First-principles data

## sodium-doped SnS with a dopant concentration of 10^19.82 cm⁻³, annealed at 275 °C after growth at 700 °C, an anion share of 1 and a hydrogen partial pressure of 10^−2.5 bar
Our DFT code (r²SCAN) results
remark: hydrogen from H2 or its compound with the anion, whichever gives it the lower chemical potential
log₁₀ of the valence-band hole concentration in cm⁻³: 20.43
acceptor level above the valence band maximum: 0.00141 eV
common logarithm of the solubility per cubic centimeter: 20.73
chemical potential excess over saturation: -0.303 eV

## GaAs, doped with 10^17.9 cm⁻³ Zn, grown at 750 °C with anion share 1
VASP (PBEsol with hybrid band edges) results
log₁₀ of the valence-band hole concentration in cm⁻³: 17.77
acceptor level above the valence band maximum: 0.0223 eV
chemical potential excess over saturation: -0.799 eV

## BAs–BP alloy (25% BP) doped with Ge to 10^16.7 cm⁻³, grown at 825 °C, anion share 0 and a hydrogen partial pressure of 10^0 bar, with a post-growth anneal at 600 °C
Our DFT code (r²SCAN) results
log₁₀ of the valence-band hole concentration in cm⁻³: 16.66
chemical potential excess over saturation: -0.380 eV

## CdTe (dopant: P, doping density: 10^17.9/cm³, growth: 700 °C at anion share 0.1)
VASP (PBEsol) results
log₁₀ of the valence-band hole concentration in cm⁻³: 17.77
log10 of the compensating charge concentration in cm⁻³: 15.4
common logarithm of the solubility per cubic centimeter: 19.23
chemical potential excess over saturation: -0.382 eV

## GaP-based alloy (GaAs fraction: 37%, dopant: Be, doping level: 10^19.15/cm³, growth temp.: 600 °C, anion share: 0.7)
VASP (PBEsol) results
log₁₀ of the valence-band hole concentration in cm⁻³: 19.15
acceptor level above the valence band maximum: 0.0322 eV
chemical potential excess over saturation: -0.276 eV

## GaSe (dopant: Cd, doping density: 10^17.6/cm³, growth: 750 °C at anion share 0.9)
HSE06 defect energies in mass action results
log₁₀ of the valence-band hole concentration in cm⁻³: 16.14
log10 of the compensating charge concentration in cm⁻³: 15.3
common logarithm of the solubility per cubic centimeter: 16.92
chemical potential excess over saturation: 0.255 eV

## ZnSe-based alloy (ZnTe fraction: 50%, dopant: P, doping level: 10^18/cm³, growth temp.: 600 °C, anion share: 0.5)
Our DFT code (r²SCAN) results
log₁₀ of the valence-band hole concentration in cm⁻³: 17.66
acceptor level above the valence band maximum: 0.0924 eV
common logarithm of the solubility per cubic centimeter: 18.44
chemical potential excess over saturation: -0.143 eV

## ZnTe (dopant: Cu, doping density: 10^16.8/cm³, growth: 600 °C at anion share 0.98)
Our DFT code (r²SCAN) results
log₁₀ of the valence-band hole concentration in cm⁻³: 18.34
chemical potential excess over saturation: -0.975 eV

## 4H-SiC, doped with 10^20.5 cm⁻³ Al, grown at 1600 °C with anion share 1
VASP (PBEsol with hybrid band edges) results
log₁₀ of the valence-band hole concentration in cm⁻³: 17.50
acceptor level above the valence band maximum: 0.354 eV
log10 of the compensating charge concentration in cm⁻³: 19.33
chemical potential excess over saturation: 0.606 eV

## WS₂ (dopant: Nb, doping density: 10^20.6/cm³, growth: 1100 °C at anion share 0.8)
Our DFT code (r²SCAN) results
log₁₀ of the valence-band hole concentration in cm⁻³: 20.60
chemical potential excess over saturation: -0.207 eV

## Ge, doped with 10^19.78 cm⁻³ Ga, grown at 700 °C
Our DFT code (r²SCAN) results
log₁₀ of the valence-band hole concentration in cm⁻³: 19.78

## Ge:Ga,Sn grown at 700 °C with [Ga] = 10^20.05 cm⁻³ and [Sn] = 10^20 cm⁻³
HSE (25% exact exchange in Si, 33% in Ge) defect energies with mass action results
log₁₀ of the valence-band hole concentration in cm⁻³: 20.05

## AlSb (dopant: Zn, doping density: 10^19.95/cm³, growth: 900 °C at anion share 0.8)
Our DFT code (r²SCAN) results
log₁₀ of the valence-band hole concentration in cm⁻³: 19.95
acceptor level above the valence band maximum: 0.0334 eV
chemical potential excess over saturation: -0.449 eV

## ZnTe, doped with 10^18.06 cm⁻³ As, grown at 1000 °C with anion share 0.48 and 10^−1 bar of hydrogen, annealed at 500 °C
VASP (PBEsol with hybrid band edges) results
log₁₀ of the valence-band hole concentration in cm⁻³: 17.91
log10 of the compensating charge concentration in cm⁻³: 14.99
chemical potential excess over saturation: -0.613 eV

## magnesium-doped GaAs with a dopant concentration of 10^18.1 cm⁻³, annealed at 600 °C after growth at 800 °C, an anion share of 0.7 and a hydrogen partial pressure of 10^−4 bar
Our DFT code (r²SCAN) results
log₁₀ of the valence-band hole concentration in cm⁻³: 18.07
log10 of the compensating charge concentration in cm⁻³: 13.54
chemical potential excess over saturation: -0.602 eV

## SnSe (dopant: Na, doping density: 10^18.9/cm³, growth: 400 °C at anion share 1)
VASP (PBEsol with hybrid band edges) results
log₁₀ of the valence-band hole concentration in cm⁻³: 18.95
acceptor level above the valence band maximum: 0.00163 eV
chemical potential excess over saturation: -0.247 eV